Calculated properties

## zinc-blende GaAs (F-43m), Zr on Ga's site, neutral, 1 unpaired electron
DFT-HSE06 results
remark: from a small supercell, whose images affect the defect strongly
distance from Zr to As (the 4 nearest As): 2.60 Å
stretching force constant between Zr and As (the 4 nearest As): 8.2 eV/Å²